Calculated properties

Compound	Symmetry	Case	Functional	Remark	k_stretch(Br–In) for the 4 nearest In atoms [eV/Å²]
zincblende InAs	F4̄3m, cubic	bromine atom occupying an arsenic lattice site, charge state +2	GGA-PBEsol	the host's gap nearly or wholly closes in this functional	0.4